| formula | space group | theory | net magnetic moment [μB/atom] |
|---|---|---|---|
| Re3B4 | P63/mmc | PBEsol | 0.0 |